Simulation summary

Formula; Symmetry; Case; Theory; Result
palladium; Fm-3m; sulfur interstitial at an edge dislocation with Burgers vector b = 1/2⟨110⟩, slip vector 1/2⟨110⟩ on (111), line sense along ⟨112⟩, one defect per 9.5 Å of dislocation length; PBEsol; "nearest-neighbor distance of S in the bulk 2.14 Å; Löwdin partial charge of S in bulk material 0.34 e"
carbon; Fd-3m; C-site S impurity at the 30-degree Shockley partial dislocation, Burgers vector 1/6⟨112⟩, line along ⟨110⟩, glide plane (111), core structure: glide set, with its core atoms paired along the line, one defect per 10.1 Å of line; r2SCAN; "shortest interatomic distance from S in the bulk crystal (charge state +1) 1.68 Å; q_Löwdin(S), bulk, defect charge +1 1.29 e; Hirshfeld moment on the S atom in the bulk crystal (q = +1) 0.34 μ_B"
Ag; Fm-3m; S on Ag's site at the 1/2⟨110⟩ edge dislocation, Burgers vector 1/2⟨110⟩, line along ⟨112⟩, glide plane (111), one defect per 9.9 Å of line; PBEsol; "d_NN(S) at the dislocation core 2.65 Å; Löwdin atomic charge of S at the dislocation core -0.74 e; separation between the most favourable binding site and the centre of the dislocation core 4.1 Å; excess Voronoi volume of the lowest-energy site, evaluated in the undecorated dislocation core -1.9 %"
gallium nitride; P6₃mc; substitutional S on the N site at a pure-edge threading dislocation (b = a), Burgers vector 1/3⟨11-20⟩, line along [0001], glide plane (1-100), core structure: 8 ring, one defect per 10.4 Å of line; r2SCAN; "shortest interatomic distance from S in the bulk crystal (charge state +1) 2.26 Å; q_Löwdin(S), bulk, defect charge +1 -0.09 e"